Task: estimate the rev-vdW-DF2 result for germanium monosulfide (GeS) (P3m1, #156) (+1% biaxial strain in the (0001) plane) (remark: without LO-TO splitting).
Answer: maximum zone-center phonon frequency (no LO-TO splitting) 334 1/cm

Q: What does DFT-PBEsol give for lucabindiite (KAs4O6Cl) (remark: without LO-TO splitting)?
A: The maximum zone-center phonon frequency (no LO-TO splitting) is 795 1/cm.

Q: What does DFT-PBEsol give for VSiC2 (R3m, #160) (remark: without LO-TO splitting)?
A: The maximum zone-center phonon frequency (no LO-TO splitting) is 770 1/cm.

Q: What does optB88-vdW give for Sr2AuAs (Fm-3m, #225) (remark: without LO-TO splitting)?
A: The maximum zone-center phonon frequency (no LO-TO splitting) is 126 1/cm.